Simulation summary

Q: What does r2SCAN+rVV10 give for a single adatom of Ru on W(110) with one quarter of its top-layer sites taken by Pb (remark: the adatom is metastable, as it's lower once it enters or rearranges the surface; the added element's arrangement is assumed)?
A: The energy change when the adatom swaps with a surface atom is -1.709 eV.

Task: estimate the RPBE on r2SCAN+rVV10 geometries result for lone hafnium atom on a free-standing one-layer 1T-ZrS₂ membrane with one missing S atom in the top face (remark: not checked against measurements; may not be converged; a trap on the path costs more to leave; assumes that the spin changes freely).
Answer: energy barrier for penetration through the sheet from above, measured from the landing site 1.06 eV and permeation barrier through the sheet from the lower side, relative to the adsorption site where the atom lands 1.67 eV